Crystal  System  Functional  Remark  Result
hydrogen-covered (11-20) surface of 4H-SiC  reaction SiH2Cl2(g) + H* → SiH2Cl* + HCl(g) (exchange with a surface group; the molecule's Si atom gives one of its own H atoms to the leaving group, and takes the surface's) at a surface Si atom, simulation cell of area 1.07 nm²  transition-state theory on HSE06-D3(BJ)//r2SCAN+rVV10 with a ωB97M-V cluster correction  not checked against measurements; a lower path may exist  common logarithm of the reaction rate in s⁻¹ per open site under 1 Torr of reactant gas at 1100 °C -5.7; common logarithm of the reaction rate in s⁻¹ per open site under 1 Torr of reactant gas at 1350 °C -4.2; common logarithm of the reaction rate in s⁻¹ per open site under 1 Torr of reactant gas at 1600 °C -3.0; base-10 log of the elementary-step rate constant, in s⁻¹, from the adsorbed initial state at 1100 °C 3.3
clean germanium (001) 2×1 surface under an equibiaxial in-plane strain of −3.0%  reaction Si2H6(g) → SiH3* + SiH3* (dissociative adsorption; the two halves go to the two atoms of one dimer) at whichever two nearby dimer atoms give the lowest path (bare Ge and bare Ge), surface supercell of 2.41 nm²  transition-state theory on r2SCAN+rVV10  this method missed its lab check on barriers; a lower path may exist  common logarithm of the barrier-crossing frequency per free site, in s⁻¹, from the gas at 1 Torr and 300 °C -2.3; common logarithm of the barrier-crossing frequency per free site, in s⁻¹, from the gas at 1 Torr and 400 °C -1.7; common logarithm of the barrier-crossing frequency per free site, in s⁻¹, from the gas at 1 Torr and 500 °C -1.2; log10[k(300 °C)/s⁻¹], starting from the adsorbed state 3.8; log10[k(400 °C)/s⁻¹], starting from the adsorbed state 5.0; log10[k(500 °C)/s⁻¹], starting from the adsorbed state 5.9
α-cristobalite SiO<sub>2</sub>(101) with a single-silanol density of 4.9 nm⁻²  reaction O-GeMe3* + H → O-GeMe2* + CH4 (ligand's removal by a hydrogen atom; following O-H* + GeMe4 → O-GeMe3* + CH4; the grafted Ge is bonded to one O of the surface), simulation cell of area 1.63 nm²  transition-state theory on r2SCAN+rVV10  not checked against measurements  common logarithm of the reaction rate in s⁻¹ per open site under 1 Torr of reactant gas at 100 °C -2.6; common logarithm of the reaction rate in s⁻¹ per open site under 1 Torr of reactant gas at 200 °C -1.0; common logarithm of the reaction rate in s⁻¹ per open site under 1 Torr of reactant gas at 300 °C 0.0; common logarithm of the reaction rate in s⁻¹ per open site under 1 Torr of reactant gas at 400 °C 0.8
CaF2(111)  ligand transfer F* + HCl → Cl* + HF, which hands Cl to a top Ca atom (originally bonded to 7 F), 1.52 nm² cell  transition-state theory on ωB97M-V//r2SCAN+rVV10  r2SCAN+rVV10 missed its lab check on barriers; a higher saddle may lie on the way  log10 of the gas-surface reaction rate per open site in s⁻¹ at 1 Torr and 150 °C, gas phase as the initial state 3.8; log10 of the gas-surface reaction rate per open site in s⁻¹ at 1 Torr and 250 °C, gas phase as the initial state 3.6; log10 of the gas-surface reaction rate per open site in s⁻¹ at 1 Torr and 350 °C, gas phase as the initial state 3.4; log10 of the kinetic constant in s⁻¹ for the adsorbed molecule passing over the barrier at 150 °C 11.0; log10 of the kinetic constant in s⁻¹ for the adsorbed molecule passing over the barrier at 250 °C 11.3; log10 of the kinetic constant in s⁻¹ for the adsorbed molecule passing over the barrier at 350 °C 11.5